DFT results

DFT (LDA) run on RhGe2 (rhodium germanide) (Fm-3m) finished: elastic constant C44 = 20.03 GPa, νH = 0.441, longitudinal acoustic velocity (polycrystalline average) = 4.558 km s⁻¹, speed of sound (shear waves, polycrystal) = 1.485 km s⁻¹, Debye temperature ΘD from the average sound velocity = 197.7 K
hybrid DFT (HSE06) run on Mg3MoN4 (Pmn21) finished: volume = 12.7 A^3/atom
DFT-PBEsol run on Pt5AlGe (P4/mmm) finished: formation energy from the elements = -0.57 eV per atom
TPSSh run on NaMoIn2F6 (sodium molybdenum indium fluoride) (P4/mmm), P4/mmm order with 33% unlike pairs (remark: doubtful: it includes the strain energy of another functional's geometry) finished: energy relative to the Fm-3m ordering = 68.03 meV per atom
DFT (r2SCAN) run on BeCu2SnSe4 (beryllium copper tin selenide) (Aem2) finished: formation energy from the elements = -0.42 eV per atom
DFT-PBEsol run on Ag5Al2 (I4/mmm), at 2.5 GPa finished: volume = 15.8 A^3/atom
DFT-PBEsol run on LaRuCoSi2 (lanthanum ruthenium cobalt silicide) (I-4m2) finished: formation energy from the elements = -0.83 eV per atom
DFT-PBEsol run on O4 Ru1 Si1 (Cmmm) finished: DOS within ~0.2 eV of EF = 0.392 states/eV per atom
hybrid DFT (HSE06) run on PbZnSSe (R3m), on the lattice of HgZnSSe finished: calculated Eg = 1.13 eV
PBEsol+DMFT run on FeTi2Te4 (iron titanium telluride) (C2/m), on the lattice of FeCr2Te4 finished: long-time d-shell moment in the paramagnet (maximum over sites) = 0.957 μB, largest unscreened (instantaneous) d-shell local moment = 1.869 μB, quasiparticle mass enhancement factor m*/mb = 1.779
PET-MAD-S 1.6 (machine-learned potential) run on Ge1 Se3 Sn2 (C2/m), Immm order finished: volume = 25.8 A^3/atom
DFT (LDA) run on Ga4 In2 Se1 Te5 (Cm) (remark: doubtful: it includes the strain energy of another functional's geometry) finished: formation energy from the elements = -0.32 eV per atom